LaYTl2Te2S2 (P2/m)
functional: PET-MAD-S 1.6 (machine-learned potential)
E_f: -1.48 eV per atom

La2GaCoO6 (R-3)
functional: HSE
E_f: -2.65 eV per atom

InBPSb (Pmm2, #25)
functional: r²SCAN
E_f: 0.02 eV per atom

GaAl2P3 (C222)
functional: MS2
remark: doubtful: it includes the strain energy of another functional's geometry
E_f: -0.65 eV per atom

Al2B2AsP3 (Pm, #6)
functional: r2SCAN-L
E_f: -0.32 eV per atom

Cs2AlF5 (P4/mmm)
functional: GGA-PBEsol
E_f: -3.27 eV per atom

La4Ga2O (I4/mmm, #139)
functional: BLYP
E_f: -1.16 eV per atom

LiMgAgTe2 (I-4m2, #119)
functional: PBEsol+SOC
remark: doubtful: it includes the strain energy of another functional's geometry
E_f: -0.49 eV per atom

Ag2TiSeTe2 (Cmc21, #36)
functional: HSE
E_f: -0.49 eV per atom

ZrTiGe (I4/mmm)
functional: vdW-DF2
remark: doubtful: it includes the strain energy of another functional's geometry
E_f: -0.52 eV per atom

BaSr5S2Se4 (Cm, #8)
functional: MACE-MPA-0+D3(BJ) (machine-learned potential)
E_f: -2.18 eV per atom

SrCaPd2Ga2 (P-3m1, #164)
functional: r2SCAN+SOC
E_f: -0.70 eV per atom

RbGaC2O6 (R-3, #148)
functional: optB86b-vdW
E_f: -1.77 eV per atom

In7AlN4P4 (P3m1, #156)
functional: r²SCAN
E_f: -0.09 eV per atom

La7In (Fm-3m)
functional: GGA-PBEsol
E_f: -0.15 eV per atom

Cu2SiSe3 (Cmc21, #36)
functional: vdW-DF3-opt2
E_f: -0.25 eV per atom

CsCd4P3 (P4/mmm, #123)
functional: GGA-PBEsol
E_f: -0.19 eV per atom

Ni2CuAl2 (P3m1, #156)
functional: MS-PBEl
E_f: -0.38 eV per atom

Nb8Ga (Fmmm, #69)
functional: SevenNet-l3i5 (machine-learned potential)
E_f: -0.01 eV per atom

Li2Cd2PAs (R3m, #160)
functional: HSE
remark: doubtful: it includes the strain energy of another functional's geometry
E_f: -0.55 eV per atom

ordered InP0.4Sb0.6 (R3m, #160)
functional: GGA-PBEsol
E_f: -0.07 eV per atom

MgYCu4 (F-43m, #216)
functional: GGA-PBEsol
E_f: -0.24 eV per atom

MgMnCo2 (P4/mmm, #123)
functional: r2SCAN+rVV10
E_f: 0.12 eV per atom

TiSn2S4Se2 (P-3m1, #164)
functional: HSE
remark: doubtful: it includes the strain energy of another functional's geometry
E_f: -0.68 eV per atom

AlSBr (C2/m)
functional: RPA@r2SCAN
E_f: -1.44 eV per atom

TaNiCuSi2 (I-4m2, #119)
functional: SevenNet-0 (machine-learned potential)
E_f: -0.35 eV per atom

YSc2GaO (P4/mmm, #123)
functional: r²SCAN
E_f: -1.60 eV per atom

Ba3Cd3SbAs2H3 (R3)
functional: r²SCAN
E_f: -0.79 eV per atom

LiNbO3-type magnesium metastannate
functional: LDA
remark: doubtful: it includes the strain energy of another functional's geometry
E_f: -2.45 eV per atom

MgHg4Se2Te3 (I-4m2)
functional: LDA
remark: doubtful: it includes the strain energy of another functional's geometry
E_f: -0.34 eV per atom

Ti2Nb (Cmcm, #63)
functional: r2SCAN+SOC
E_f: 0.09 eV per atom

AgInSnTe2Se2 (P1, #1)
functional: HSE
E_f: -0.40 eV per atom